DFT results

Compound, Space group, Case, Functional, Remark, Result
Zn2TiO4, P4322, "Fe substituting for Ti, 1 in 4", DFT (r2SCAN), -, net spin moment of the cell 2.001 μB; largest spin moment on one atom 1.864 μB
LiInI4O12, -, "Ge substituting for I (site 2 of 2) in a sheet, 1 in 8", DFT (r2SCAN), -, net spin moment of the cell 1 μB; largest spin moment on one atom 0.377 μB
tetragonal VW4O12, I4/mmm, "neutral W vacancy defect (Va_W), 34-atom simulation cell", hybrid DFT (HSE06), doubtful, net spin moment of the cell 1.114 μB; largest spin moment on one atom 0.533 μB
orthorhombic Mg2Zn5Te7, Imm2, "neutral Zn vacancy defect (VZn) (site 2 of 3), 28-atom simulation cell", DFT (r2SCAN), "doubtful: the moment doesn't fit the electron count, so bands are partly filled on this k-mesh", net spin moment of the cell 1.657 μB; largest spin moment on one atom 0.268 μB
tetragonal Na2MnSnSe4, I-4, "neutral Na vacancy defect (VNa) (site 2 of 2), 32-atom simulation cell", r2SCAN+rVV10, doubtful, net spin moment of the cell 0.195 μB; largest spin moment on one atom 4.318 μB
orthorhombic Zn4Se3Te, Pmm2, "Sb incorporated on the Te sublattice (SbTe), substitution level 1/4", EV93, "doubtful: the moment doesn't fit the electron count, so bands are partly filled on this k-mesh", net spin moment of the cell 0.771 μB; largest spin moment on one atom 0.147 μB
monoclinic Sr6Sn2O, P2_1/c, "neutral Sr vacancy defect (VSr) (site 2 of 3), 36-atom simulation cell", hybrid DFT (HSE06), doubtful, net spin moment of the cell 2 μB
CsZnAs, P-6m2, "neutral Zn vacancy, 36-atom cell", DFT (PBEsol), doubtful, net spin moment of the cell 0.497 μB; largest spin moment on one atom 0.051 μB